DD-PBE0 on r2SCAN geometries gives an extra titanium atom in porous organosilicate glass (SiCOH) with a 2:3 methyl-to-Si ratio (+2 charge state, Fermi level at the middle of the gap, averaged over supercells using the most stable site in each) (remark: not checked against measurements; the glass is a bond-switching model) a dissolution energy with respect to a free Ti atom of -3.95 eV.

PBEsol on r2SCAN geometries predicts that an Os interstitial in orthorhombic MoN [Pnma] (remark: not checked against measurements; the perfect host can distort, which makes this less sure) has an Os defect formation energy (reference: elemental bulk Os) of 8.01 eV.

PBEsol on r2SCAN geometries gives a Zr-for-Si substitution in hexagonal TaSi2 [P6222] (element-rich limits at μi = μi(pure element) or where a vacancy formation energy reaches zero, other compounds neglected) (remark: not checked against measurements) a solution energy of Zr under Ta-rich conditions, relative to bulk Zr of 1.28 eV and a solution energy of Zr under Si-rich conditions, relative to bulk Zr of 2.16 eV.

r2SCAN predicts that a Hf-for-Al substitution in cubic OsAl [Pm-3m] (remark: not checked against measurements) has a dissolution energy of Hf with elemental bulk Hf and Al as reference states of -0.44 eV.

RPBE on r2SCAN geometries gives a K-for-Si substitution in orthorhombic TiSi2 [Fddd] (remark: not checked against measurements) a dissolution energy of K with elemental bulk K and Si as reference states of 5.70 eV.

r2SCAN gives an extra Ir atom in amorphous SiOₓ with x = 1.75 (charge -1, Fermi level at mid-gap, mean over cells' lowest sites) (remark: not checked against measurements; the glass is a bond-switching model) a solution energy with respect to elemental bulk Ir of 2.65 eV and a dissolution energy with respect to a free Ir atom of -4.45 eV.

RPBE on r2SCAN geometries predicts that an Y-for-Mo substitution in hexagonal MoC [P-6m2] (element-rich limits at μi = μi(pure element) or where a vacancy formation energy reaches zero, other compounds neglected) (remark: not checked against measurements) has a solution energy of Y under Mo-rich conditions, relative to bulk Y of 3.38 eV and a solution energy of Y under C-rich conditions, relative to bulk Y of 3.01 eV.

PBEsol on r2SCAN geometries gives a Ni-for-Si substitution in hexagonal NbSi2 [P6222] (element-rich limits at μi = μi(pure element) or where a vacancy formation energy reaches zero, other compounds neglected) (remark: not checked against measurements) a solution energy of Ni under Nb-rich conditions, relative to bulk Ni of 0.09 eV and a solution energy of Ni under Si-rich conditions, relative to bulk Ni of 1.08 eV.